Computed values

Within r²SCAN+D3(BJ), an aluminum-for-tin substitution (site 1 of 2) in ZrSn3Se8 in P2/m, No. 10 (1 in 9) is found to have a lattice parameter along the a axis of 8.878 Å, a b-axis length of 3.795 Å, a cell parameter along the c axis of 9.166 Å, an average nearest-neighbor distance at the 6-coordinate dopant site of 2.598 Å and a relative change in mean atomic volume of -2.364 %.

Within TM, Rb5RaK4Cu2Sb4 in Cm, No. 8 (far pair) (remark: doubtful: it includes the strain energy of another functional's geometry) is found to have a pair interaction energy E_int (negative values indicate attraction) of 0.370 eV.

The (11-20) face of BaCuZn2 in R3m, No. 160 (4.3 Å film) was studied in PBEsol, where its surface energy per unit area equals 0.82 J m⁻².

Within r2SCAN, a neutral In vacancy (site 1 of 2) in La2YIn3Te6 in C2/m (36-atom cell, from the pure elements) (remark: doubtful) is found to have a defect formation energy of 0.40 eV.

Within PBEsol, a neutral gallium interstitial in NaBaGaF6 in P312, No. 149 (27-atom cell) is found to have a computed largest energy gap near the Fermi level of 2.329 eV and a computed energy gap between occupied and unoccupied states of 0.591 eV.

Within HSE06, the (100) surface of MoCr4 in I4/m (6.5 Å film) is found to have an electron work function of 4.48 eV.

Within PBEsol, V substituting for Ti in L12 TiIr3 in Pm-3m (1 in 8) is found to have an average DOS within approximately ±0.4 eV of the Fermi level of 0.685 states/eV per atom.

Within LDA, the (010) face of CsLiCd3O4 in Cm, No. 8 (7.5 Å film) is found to have a surface energy per unit area of 0.99 J m⁻².

Within TM, the (100) face of ScHf2Si2 in P4/mbm, No. 127 (10.5 Å film) (remark: doubtful: it includes the strain energy of another functional's geometry) is found to have a surface energy per unit area of 2.43 J m⁻².

Within LDA, the (100) face of ordered Sr0.2Ca0.8S in C2/m, No. 12 (5.8 Å film) is found to have a VBM depth below vacuum of 4.33 eV.

An iodine-for-chlorine substitution (next to 2 Cd and 2 Sr) in SrPbCdO2Cl2 in Cm, No. 8 (1 in 8) was studied in r²SCAN+rVV10, where its energy of substitution equals 1.11 eV.

S substituting for O (site 2 of 3) in NaGeSbO5 in C2/c (1 in 20) was studied in N12 (remark: doubtful: it includes the strain energy of another functional's geometry), where its energy of substitution equals 3.09 eV.

Within PET-OMat-S (machine-learned potential), a neutral Bi vacancy (site 2 of 3) in MgBi4O8 in P-1 (26-atom cell, from the pure elements) is found to have a defect formation energy of 5.57 eV.

A neutral Pb vacancy (site 1 of 3) in Pb4Sn4Se3Te5 in Cm (32-atom cell, from the pure elements) was studied in PET-OMat-S (machine-learned potential), where its defect formation energy equals 1.06 eV.

Within TM, neutral magnesium on the silicon site (9-fold site) in MgScPt4Si2 in Amm2, No. 38 (24-atom cell, from the pure elements) (remark: doubtful: it includes the strain energy of another functional's geometry) is found to have a defect formation energy of 1.13 eV.

The (100) face of BaAu2Sn2 in P4/nmm, No. 129 (9.5 Å film) was studied in PBEsol, where its average DOS within approximately ±0.2 eV of the Fermi level equals 0.549 states/eV per atom.